Computed values

Task: estimate the GGA-PBEsol result for Au₂O₃ in Fdd2 (uniaxially strained by +2.4% along [001]).
Answer: d_max from Au to its first coordination shell 2.064 Å and mean strain normal to the load axis -0.632 %

Q: What does GGA-PBEsol give for ordered Au₂PbP₁.₅Sb₀.₅ in Cm (uniaxially strained by +2% along [100])?
A: The d_max from Au to its first coordination shell is 2.927 Å and the mean strain normal to the load axis is -0.608 %.

Q: What does GGA-PBEsol give for PdAuSn₈ in C222 (uniaxially strained by +0.8% along [010])?
A: The d_max from Au to its first coordination shell is 2.892 Å and the mean strain normal to the load axis is -0.263 %.

Task: estimate the DFT-LDA result for ordered IrAuGa₁.₅Al₁.₅ in Pm (uniaxially strained by -0.8% along [001]).
Answer: d_max from Au to its first coordination shell 3.108 Å and mean strain normal to the load axis 0.240 %

Q: What does DFT-LDA give for AgSb₂Au in Cmmm (pressurized to 1.5 GPa)?
A: The d_max from Au to its first coordination shell is 3.187 Å and the ΔV/V_0 is -1.738 %.

Q: What does GGA-PBEsol give for AuBiNb₂O₆ in Pmm2 (-3% (100) biaxial strain)?
A: The d_max from Au to its first coordination shell is 3.173 Å and the strain perpendicular to the (100) plane is 2.221 %.

Q: What does GGA-PBEsol give for Au₄InSn in C2 (-0.8% (001) biaxial strain)?
A: The d_max from Au to its first coordination shell is 3.480 Å and the strain perpendicular to the (001) plane is 1.707 %.

Q: What does GGA-PBEsol give for Pd₂Au in Cmcm?
A: The d_max from Au to its first coordination shell is 2.822 Å.

Q: What does r2SCAN meta-GGA give for AuAg2CuIn12 in Pmm2 (-1.6% biaxial strain in the (100) plane)?
A: The d_max from Au to its first coordination shell is 2.977 Å and the strain perpendicular to the (100) plane is 1.637 %.

Q: What does GGA-PBEsol give for LiLa₄AuO₈ in Cmmm (uniaxially strained by +4.5% along [001])?
A: The d_max from Au to its first coordination shell is 2.022 Å and the mean strain normal to the load axis is -0.907 %.

Task: estimate the DFT-LDA result for AuAg₂In₃ in Amm2 (uniaxially strained by +2% along [100]).
Answer: d_max from Au to its first coordination shell 3.246 Å and mean strain normal to the load axis -0.919 %

Q: What does PBE+D3(BJ) give for LiAuI₄ in P2₁/c (+1.5% (001) biaxial strain)?
A: The d_max from Au to its first coordination shell is 2.693 Å and the strain perpendicular to the (001) plane is -1.362 %.

Task: estimate the GGA-PBEsol result for PtPdAuCd in P2/m (+1.5% (001) biaxial strain).
Answer: d_max from Au to its first coordination shell 2.931 Å and strain perpendicular to the (001) plane -1.360 %